Compound	Space group	Case	Functional	Shortest Ti-Ru distance [Å]	Displacement of Ti off the lattice site [Å]
ruthenium	P6_3/mmc	Al-Ti complex formed by replacing two Ru atoms with one Al and one Ti, 96-site supercell, 5.05 Å apart, on lattice sites 5.06 Å apart, sharing 1 host neighbour	r²SCAN	2.62	0.02